Calculated properties

Within collision-limit rate theory on PW6B95-D3(BJ)//ωB97X-D3(BJ), the gas-phase ligand exchange TiCpCl3 + BH3 → TiHCpCl2 + BH2Cl (remark: not checked against measurements; no saddle was found, and the real rate may be far lower) is found to have a common logarithm of an upper bound on the second-order rate coefficient in cm³ molecule⁻¹ s⁻¹ at 100 °C in the infinite-pressure limit of -16.4, a common logarithm of an upper bound on the second-order rate coefficient in cm³ molecule⁻¹ s⁻¹ at 200 °C in the infinite-pressure limit of -14.9, a common logarithm of an upper bound on the second-order rate coefficient in cm³ molecule⁻¹ s⁻¹ at 300 °C in the infinite-pressure limit of -13.8 and a common logarithm of an upper bound on the second-order rate coefficient in cm³ molecule⁻¹ s⁻¹ at 400 °C in the infinite-pressure limit of -13.1.

the gas-phase oxidative addition RhCp(CO) + SiH2Cl2 → RhH(SiHCl2)Cp(CO) was studied in collision theory for hard spheres 5 Å across (remark: not checked against measurements; no saddle was found, and the real rate may be far lower; may be far slower at low pressure), where its common logarithm of an upper bound on the second-order rate coefficient in cm³ molecule⁻¹ s⁻¹ at 100 °C in the infinite-pressure limit equals -9.6, its common logarithm of an upper bound on the second-order rate coefficient in cm³ molecule⁻¹ s⁻¹ at 200 °C in the infinite-pressure limit equals -9.5, its common logarithm of an upper bound on the second-order rate coefficient in cm³ molecule⁻¹ s⁻¹ at 300 °C in the infinite-pressure limit equals -9.5 and its common logarithm of an upper bound on the second-order rate coefficient in cm³ molecule⁻¹ s⁻¹ at 400 °C in the infinite-pressure limit equals -9.4.

the gas-phase oxidative addition of SiH₂Cl₂ to RhH(CO)₃ to form RhH₂(SiHCl₂)(CO)₃ was studied in collision-limit rate theory on PBE0-D3(BJ)//ωB97X-D3(BJ) (remark: the same calculation in ωB97M-V missed its lab check on rates; no saddle was found, and the real rate may be far lower; may be far slower at low pressure), where its common logarithm of an upper bound on the second-order rate coefficient in cm³ molecule⁻¹ s⁻¹ at 100 °C in the infinite-pressure limit equals -9.6, its common logarithm of an upper bound on the second-order rate coefficient in cm³ molecule⁻¹ s⁻¹ at 200 °C in the infinite-pressure limit equals -9.5, its common logarithm of an upper bound on the second-order rate coefficient in cm³ molecule⁻¹ s⁻¹ at 300 °C in the infinite-pressure limit equals -9.5 and its common logarithm of an upper bound on the second-order rate coefficient in cm³ molecule⁻¹ s⁻¹ at 400 °C in the infinite-pressure limit equals -9.8.

the gas-phase ligand exchange RhCl(CO)2 + Al(N(CH3)2)3 → Rh(N(CH3)2)(CO)2 + Al(N(CH3)2)2Cl was studied in collision-limit rate theory on ωB97M-V//ωB97X-D3(BJ) (remark: not checked against measurements; no saddle was found, and the real rate may be far lower; the pair may be trapped as a complex), where its common logarithm of an upper bound on the second-order rate coefficient in cm³ molecule⁻¹ s⁻¹ at 100 °C in the infinite-pressure limit equals -9.6, its common logarithm of an upper bound on the second-order rate coefficient in cm³ molecule⁻¹ s⁻¹ at 200 °C in the infinite-pressure limit equals -9.6, its common logarithm of an upper bound on the second-order rate coefficient in cm³ molecule⁻¹ s⁻¹ at 300 °C in the infinite-pressure limit equals -9.6 and its common logarithm of an upper bound on the second-order rate coefficient in cm³ molecule⁻¹ s⁻¹ at 400 °C in the infinite-pressure limit equals -9.5.

the gas-phase ligand exchange MoO2Cl2 + BH3 → MoH(O)2Cl + BH2Cl was studied in collision-limit rate theory on ωB97M-V//ωB97X-D3(BJ) (remark: not checked against measurements; no saddle was found, and the real rate may be far lower; a second search found a slower path, over a saddle), where its common logarithm of an upper bound on the second-order rate coefficient in cm³ molecule⁻¹ s⁻¹ at 100 °C in the infinite-pressure limit equals -11.3, its common logarithm of an upper bound on the second-order rate coefficient in cm³ molecule⁻¹ s⁻¹ at 200 °C in the infinite-pressure limit equals -10.6, its common logarithm of an upper bound on the second-order rate coefficient in cm³ molecule⁻¹ s⁻¹ at 300 °C in the infinite-pressure limit equals -10.2 and its common logarithm of an upper bound on the second-order rate coefficient in cm³ molecule⁻¹ s⁻¹ at 400 °C in the infinite-pressure limit equals -9.9.

Within collision-limit rate theory on r²SCAN-D4//ωB97X-D3(BJ), Al(CH₃)₂Cl + H₂O₂ → Al(CH₃)₂(OOH) + HCl (gas-phase protonolysis) (remark: the same calculation in ωB97M-V missed its lab check on rates; no saddle was found, and the real rate may be far lower) is found to have a common logarithm of an upper bound on the second-order rate coefficient in cm³ molecule⁻¹ s⁻¹ at 100 °C in the infinite-pressure limit of -12.6, a common logarithm of an upper bound on the second-order rate coefficient in cm³ molecule⁻¹ s⁻¹ at 200 °C in the infinite-pressure limit of -12.1, a common logarithm of an upper bound on the second-order rate coefficient in cm³ molecule⁻¹ s⁻¹ at 300 °C in the infinite-pressure limit of -11.7 and a common logarithm of an upper bound on the second-order rate coefficient in cm³ molecule⁻¹ s⁻¹ at 400 °C in the infinite-pressure limit of -11.5.

Within collision-limit rate theory on ωB97M-V//ωB97X-D3(BJ), the ligand-exchange pathway from AlF₃ + BH₃ to AlHF₂ + BH₂F in the gas phase (remark: not checked against measurements; no saddle was found, and the real rate may be far lower) is found to have a common logarithm of an upper bound on the second-order rate coefficient in cm³ molecule⁻¹ s⁻¹ at 100 °C in the infinite-pressure limit of -10.1, a common logarithm of an upper bound on the second-order rate coefficient in cm³ molecule⁻¹ s⁻¹ at 200 °C in the infinite-pressure limit of -9.7, a common logarithm of an upper bound on the second-order rate coefficient in cm³ molecule⁻¹ s⁻¹ at 300 °C in the infinite-pressure limit of -9.5 and a common logarithm of an upper bound on the second-order rate coefficient in cm³ molecule⁻¹ s⁻¹ at 400 °C in the infinite-pressure limit of -9.4.

Within collision theory for hard spheres 5 Å across, the ligand-exchange pathway from AlH(CH₃)₂ + BH₃ to AlH₂(CH₃) + BH₂CH₃ in the gas phase (remark: not checked against measurements; no saddle was found, and the real rate may be far lower; the pair may be trapped as a complex) is found to have a common logarithm of an upper bound on the second-order rate coefficient in cm³ molecule⁻¹ s⁻¹ at 100 °C in the infinite-pressure limit of -9.2, a common logarithm of an upper bound on the second-order rate coefficient in cm³ molecule⁻¹ s⁻¹ at 200 °C in the infinite-pressure limit of -9.1, a common logarithm of an upper bound on the second-order rate coefficient in cm³ molecule⁻¹ s⁻¹ at 300 °C in the infinite-pressure limit of -9.1 and a common logarithm of an upper bound on the second-order rate coefficient in cm³ molecule⁻¹ s⁻¹ at 400 °C in the infinite-pressure limit of -9.1.

the ligand-exchange pathway from ScCl₃ + Zn(C₂H₅)₂ to Sc(C₂H₅)Cl₂ + Zn(C₂H₅)Cl in the gas phase was studied in collision-limit rate theory on CCSD(T)//ωB97X-D3(BJ) (remark: not checked against measurements; no saddle was found, and the real rate may be far lower), where its common logarithm of an upper bound on the second-order rate coefficient in cm³ molecule⁻¹ s⁻¹ at 100 °C in the infinite-pressure limit equals -14.6, its common logarithm of an upper bound on the second-order rate coefficient in cm³ molecule⁻¹ s⁻¹ at 200 °C in the infinite-pressure limit equals -13.3, its common logarithm of an upper bound on the second-order rate coefficient in cm³ molecule⁻¹ s⁻¹ at 300 °C in the infinite-pressure limit equals -12.5 and its common logarithm of an upper bound on the second-order rate coefficient in cm³ molecule⁻¹ s⁻¹ at 400 °C in the infinite-pressure limit equals -12.0.

the ligand-exchange pathway from BBr₃ + AlH(CH₃)₂ to BHBr₂ + Al(CH₃)₂Br in the gas phase was studied in collision theory for hard spheres 5 Å across (remark: not checked against measurements; no saddle was found, and the real rate may be far lower), where its common logarithm of an upper bound on the second-order rate coefficient in cm³ molecule⁻¹ s⁻¹ at 100 °C in the infinite-pressure limit equals -9.5, its common logarithm of an upper bound on the second-order rate coefficient in cm³ molecule⁻¹ s⁻¹ at 200 °C in the infinite-pressure limit equals -9.4, its common logarithm of an upper bound on the second-order rate coefficient in cm³ molecule⁻¹ s⁻¹ at 300 °C in the infinite-pressure limit equals -9.4 and its common logarithm of an upper bound on the second-order rate coefficient in cm³ molecule⁻¹ s⁻¹ at 400 °C in the infinite-pressure limit equals -9.4.

Within collision-limit rate theory on r²SCAN-D4//ωB97X-D3(BJ), the ligand-exchange pathway from Ni(CH₂CHCH₂)₂ + BH₃ to NiH(CH₂CHCH₂) + BH₂CH₂CHCH₂ in the gas phase (remark: not checked against measurements; no saddle was found, and the real rate may be far lower) is found to have a common logarithm of an upper bound on the second-order rate coefficient in cm³ molecule⁻¹ s⁻¹ at 100 °C in the infinite-pressure limit of -25.5, a common logarithm of an upper bound on the second-order rate coefficient in cm³ molecule⁻¹ s⁻¹ at 200 °C in the infinite-pressure limit of -21.5, a common logarithm of an upper bound on the second-order rate coefficient in cm³ molecule⁻¹ s⁻¹ at 300 °C in the infinite-pressure limit of -18.8 and a common logarithm of an upper bound on the second-order rate coefficient in cm³ molecule⁻¹ s⁻¹ at 400 °C in the infinite-pressure limit of -17.0.